DFT results

Task: estimate the r2SCAN+U result for Ni5O12Ta3 (No. 148).
Answer: ΔEf -2.1 eV atom⁻¹

Q: What does r²SCAN give for Ga3La2 (No. 63)?
A: The ΔEf is -0.8 eV atom⁻¹.

Task: estimate the r2SCAN+rVV10 result for Cd2CuGaTe4 (No. 121).
Answer: ΔEf -0.4 eV atom⁻¹

Task: estimate the PBEsol result for VAs (P63/mmc).
Answer: ΔEf -0.5 eV atom⁻¹

Task: estimate the r2SCAN+rVV10 result for As26BaLa27 (No. 221).
Answer: ΔEf -1.4 eV atom⁻¹

Task: estimate the HSE06 result for IrO4V (No. 14).
Answer: ΔEf -1.7 eV atom⁻¹

Q: What does r²SCAN give for Si4W3 (No. 139)?
A: The ΔEf is -0.3 eV atom⁻¹.

Task: estimate the r2SCAN+rVV10 result for LiGa5S8 (C2).
Answer: ΔEf -0.9 eV atom⁻¹

Q: What does r²SCAN give for N9O2RbSc2Ta2Zr6 (No. 164)?
A: The ΔEf is -2.0 eV atom⁻¹.

Task: estimate the PBEsol result for B12Hf4Mo4ScSn3 (No. 164).
Answer: ΔEf -0.7 eV atom⁻¹

Q: What does r²SCAN give for AlBe3CuO5 (No. 160)?
A: The ΔEf is -2.7 eV atom⁻¹.

Q: What does r2SCAN+rVV10 give for AmTe (Fm-3m)?
A: The ΔEf is -1.7 eV atom⁻¹.

Task: estimate the r²SCAN result for Ba2Ni2GaP (Cmc21).
Answer: ΔEf -0.7 eV atom⁻¹

Q: What does r²SCAN give for CeLaLuN5P (No. 69)?
A: The ΔEf is -1.6 eV atom⁻¹.

Q: What does HSE06+D3 give for AsCsMg (No. 129)?
A: The ΔEf is -0.8 eV atom⁻¹.

Task: estimate the r²SCAN result for Hf5O9S (No. 14).
Answer: ΔEf -3.6 eV atom⁻¹

Task: estimate the r²SCAN result for Ba2PdRh (No. 51).
Answer: ΔEf -0.4 eV atom⁻¹

Task: estimate the r2SCANh result for K2Ni2O7Si2 (No. 162).
Answer: ΔEf -2.3 eV atom⁻¹

Task: estimate the r²SCAN result for ScTi4C5 (I4/m).
Answer: ΔEf -0.8 eV atom⁻¹

Task: estimate the r2SCAN+rVV10 result for Be10Ge3Te16 (P-43n).
Answer: ΔEf -0.3 eV atom⁻¹

Q: What does HSE06 give for O8P2SnSr (No. 15)?
A: The ΔEf is -2.5 eV atom⁻¹.

Q: What does HSE06 give for Zn2InTaO6 (R3)?
A: The ΔEf is -2.0 eV atom⁻¹.

Task: estimate the PBEsol result for PtSi2 (No. 225).
Answer: ΔEf -0.5 eV atom⁻¹

Q: What does r²SCAN give for GaO10Ti4Tl (No. 87)?
A: The ΔEf is -2.9 eV atom⁻¹.